Simulation summary

At the r²SCAN+rVV10 level, Cs2OTe2 [Cc] shows a mass density of 4.37 g cm⁻³, an E_hull (compound itself excluded from the hull) of 178 meV atom⁻¹ and a cohesion energy of 2.97 eV per atom.